First-principles data

Mg8In3 in C2/m by DFT-PBEsol -> volume per atom 22.2 A^3/atom
Ni9InSb2 in P4/mmm, tin at the indium position, 1 in 4 by DFT-PBEsol -> substitution energy -0.40 eV
HCrO2 in Cc, neutral oxygen self-interstitial, 32-atom cell, from the pure elements by DFT-r2SCAN -> formation energy 3.21 eV
MgPb6S7 in C2/m by LAK -> hole effective mass mh* harmonically averaged over directions 0.314 m0
SrBi2O6 in P-31m by r2SCAN+D3(BJ)-ATM -> calculated largest energy gap near the Fermi level 1.795 eV, calculated electronic gap between occupied and empty levels 1.795 eV; vs experiment: optical gap 2.0 eV (diffuse reflectance)
FrCuO in Cmcm, (100) surface, 15.2 Å film by MS0 (remark: doubtful: it includes the strain energy of another functional's geometry) -> surface energy γ 0.21 J m-2
In5P4As in I-4, (100) face, 9.3 Å film by AM05 -> VBM depth below vacuum 4.24 eV
Ba5GaSi2 in I4/mcm, neutral silicon self-interstitial, 32-atom cell, from the pure elements by DFT-r2SCAN -> formation energy 0.18 eV
K2InGaTe4 in I-4 by DFT-HSE06 -> density ρ 4.091 g/cm^3, mean nearest-neighbour (NN) spacing 2.869 Å, unit-cell edge length a 7.954 Å, average distance d_avg from Ga to the 4 nearest atoms 2.627 Å, average distance d_avg from In to the 4 nearest atoms 2.796 Å
Ga3BNP3 in Amm2, neutral boron antisite on the phosphorus site (next to 2 B), 32-atom cell by DFT-r2SCAN -> maximum atomic displacement in the host lattice 0.275 Å
scheelite HfGeO4, (101) face, 4.4 Å film by DFT-r2SCAN -> electron affinity 3.17 eV
MgCu5, (110)-oriented film, about 10 Å thick ({311} on the underlying cubic axes), with Au for the outermost Cu by SOGGA -> density of electronic states g(E) within roughly 0.2 eV on either side of the Fermi level 0.283 states/eV per atom
CoPt2Cu in I4/mmm, (100) face, 5.7 Å film by EAM (force field) -> surface energy γ 2.52 J m-2
Fe3Pd5 in P4/mmm by DFT-HSE06 -> calculated band gap Eg 0.00 eV
full-Heusler MnCo2Ge, tin at the manganese position, 1 in 8 by DFT-PBEsol -> substitution energy 1.69 eV
Zr3O in R-3c by DFT-PBEsol -> density of electronic states g(E) within roughly 0.2 eV on either side of the Fermi level 0.441 states/eV per atom